First-principles data

* LaTeI [Pmmn]: HSE06 computed electronic band gap 2.72 eV